DFT results

PET-OMAD-S (machine-learned potential) predicts that tetragonal Mg4Ga2N (110) (I4_1/amd) (7.5 Å thick layer) has a surface energy of 1.09 J/m2. PET-MAD-S 1.6 (machine-learned potential) gives orthorhombic La2Ir2Cu (Immm) (remark: without LO-TO splitting) a highest zone-center phonon of 207 cm-1. DFT-r2SCAN predicts that Zr3TiB2 (Cm) has a volume of 16.0 Å³/atom. r2SCAN+rVV10 predicts that rhombohedral HgGa4As4S (R3m) has a calculated band gap of 0.63 eV.